Simulation summary

Formula & Theory & Result \\
\hline
bcc molybdenum (44$\bar{5}$)/($\bar{2}$$\bar{2}$7) grain boundary (Σ3, asymmetric tilt about [1$\bar{1}$0]) & r2SCAN & shortest Mo-Mo distance 2.48 Å \\
the (41-52) twin boundary in WC-type MoP & r2SCAN & shortest Mo-Mo distance 2.64 Å; shortest Mo-P distance 2.35 Å; shortest P-P distance 2.19 Å \\